Computed values

When Hg1 Sc2 Se4 (#227) is calculated with DFT-r2SCAN, the mass density is 5.58 g/cm³, the energy relative to the most stable decomposition products is 5 meV per atom and the atomization energy per atom is 4.14 eV/atom.